First-principles data

## Ru2Co3 (No. 12), (100)-oriented surface, 10.9 Å thin film
r2SCAN+rVV10 results
density of electronic states g(E) within roughly 0.2 eV on either side of the Fermi level: 1.067 states/eV per atom
near-EF spin polarization: -12.67 %
largest atomic spin magnetic moment: 2.098 Bohr magnetons

## U2Fe2Sn (No. 127), (100)-oriented surface, 3.6 Å thin film
LDA results
density of electronic states g(E) within roughly 0.2 eV on either side of the Fermi level: 2.457 states/eV per atom
near-EF spin polarization: 57.71 %
largest atomic spin magnetic moment: 1.378 Bohr magnetons

## BaAg2Zn2 (No. 139), (100)-oriented surface, 9.4 Å thin film
r2SCAN+SOC results
density of electronic states g(E) within roughly 0.2 eV on either side of the Fermi level: 0.434 states/eV per atom

## Y5CuTe4 (No. 87), (110)-oriented surface, 20.1 Å thin film
r2SCAN+SOC results
remark: doubtful: the average over energy may be far from the value at the Fermi level itself, and can even change the other way
density of electronic states g(E) within roughly 0.2 eV on either side of the Fermi level: 0.395 states/eV per atom

## CrRh2 (P-62m), (10-10) surface, 6.1 Å film
PBEsol results
density of electronic states g(E) within roughly 0.2 eV on either side of the Fermi level: 1.562 states/eV per atom
near-EF spin polarization: 19.37 %
largest atomic spin magnetic moment: 2.206 Bohr magnetons

## Sc2TaNbGe2, (001)-oriented film, thickness ≈ 15 Å, Hf substituted for the outermost Sc
optB86b-vdW results
density of electronic states g(E) within roughly 0.2 eV on either side of the Fermi level: 1.041 states/eV per atom

## RuCuO4, (010)-oriented film, ~9 Å thick ({100} of the parent tetragonal lattice)
LDA results
density of electronic states g(E) within roughly 0.2 eV on either side of the Fermi level: 0.560 states/eV per atom

## SrNi4In2 (No. 140), (101)-oriented surface, 5.5 Å thin film
r2SCAN results
density of electronic states g(E) within roughly 0.2 eV on either side of the Fermi level: 0.811 states/eV per atom

## RuCo2Ni2Al5 (Amm2), (010) surface, 8.0 Å film
HSE06 results
density of electronic states g(E) within roughly 0.2 eV on either side of the Fermi level: 0.250 states/eV per atom
near-EF spin polarization: -4.15 %
largest atomic spin magnetic moment: 1.675 Bohr magnetons

## YNiAu (P21/c), (001) surface, 10.3 Å film
r2SCAN+rVV10 results
density of electronic states g(E) within roughly 0.2 eV on either side of the Fermi level: 0.633 states/eV per atom

## La6CO5 (No. 12), (010)-oriented surface, 5.5 Å thin film
r2SCAN results
density of electronic states g(E) within roughly 0.2 eV on either side of the Fermi level: 0.841 states/eV per atom

## TiNi4Cu3 (No. 139), (100)-oriented surface, 3.6 Å thin film
HSE06 results
density of electronic states g(E) within roughly 0.2 eV on either side of the Fermi level: 0.407 states/eV per atom